[non-SCC DFTB+LJ (tight binding)] 3R-molybdenum disulphide: effective mass of electrons = 0.90 m_e; vs observed: MoS2 (P63/mmc): electron mass 0.85 m_e (approximate, electron-doped surface layer, density of order 1e13 cm-2, ARPES)
[PET-OMAD-S (machine-learned potential)] Cu (Fm-3m), (110) surface, 7.5 Å film: specific surface energy = 1.96 J/m^2; vs observed: Cu (Fm-3m): mean surface energy 1.7 J/m² (approximate, solid-vapour)